Calculated properties

formula & space group & system & functional & result \\
\hline
monoclinic ZrS$_3$ & P2$_1$/m, monoclinic & [010] axis strained uniaxially by +1.5% & r2SCAN+D3(BJ) & lowest q = 0 optical phonon frequency ν$_{opt}$ (minus sign if imaginary) 82.91 1/cm \\
monoclinic CaOBr & C2/m, monoclinic & - & r2SCAN+D3(BJ) & lowest q = 0 optical phonon frequency ν$_{opt}$ (minus sign if imaginary) 63.15 1/cm \\
monoclinic CsLa$_2$NaTe$_4$ & P2/m, monoclinic & - & vdW-DF3-opt2 & lowest q = 0 optical phonon frequency ν$_{opt}$ (minus sign if imaginary) 37.06 1/cm \\
tetragonal ordered In$_{0.5}$Al$_{0.5}$P & I$\bar{4}$2d, tetragonal & - & PET-OMat-S (machine-learned potential) & lowest q = 0 optical phonon frequency ν$_{opt}$ (minus sign if imaginary) 80.54 1/cm \\
monoclinic Ba$_2$N$_2$I & C2/c, monoclinic & lattice fixed to that of Ba$_2$N$_2$Br & PBEsol & lowest q = 0 optical phonon frequency ν$_{opt}$ (minus sign if imaginary) 64.92 1/cm \\
TaMo5 & Cmmm & +2% biaxial strain in the (001) plane, other dimensions held & PET-OMAD-S (machine-learned potential) & lowest q = 0 optical phonon frequency ν$_{opt}$ (minus sign if imaginary) 145.4 1/cm \\
tetragonal PbZrHf & P4/nmm, tetragonal & - & r2SCAN & lowest q = 0 optical phonon frequency ν$_{opt}$ (minus sign if imaginary) 57.15 1/cm \\
tetragonal Zn$_2$AuMg & I$\bar{4}$m2, tetragonal & - & PBEsol & lowest q = 0 optical phonon frequency ν$_{opt}$ (minus sign if imaginary) 99.87 1/cm; ab-plane electron-phonon resistivity at 300 K 6.960 μΩ cm; c-axis ρ$_e$-ph at 300 K 11.00 μΩ cm; EPC constant λ 0.366; mean free path of electrons at 300 K 14.15 nm \\